DFT results

When Al1 Sb1 (#194) is calculated with PBEsol+D3 (remark: doubtful), the near-Fermi-level density of states (DOS, window half-width ≈ 0.2 eV) is 0.343 states/eV per atom.
When beta′-MoO₃ (+4.5% shear strain between [010] and [001]) is calculated with DFT (r2SCAN) (remark: doubtful: the cell may not be fully relaxed), the mean distance to the closest neighbouring atom is 1.760 Å.
When Br1 In1 S1 (#12) is calculated with BEEF-vdW, the wavenumber of the lowest-lying optical phonon at the Brillouin zone centre (negative if imaginary) is 30.27 cm⁻¹.
We ran hybrid DFT (HSE06) on Au2 Mg1 Sc1 Si2 (#187) and found that its calculated electronic band gap is 0.00 eV.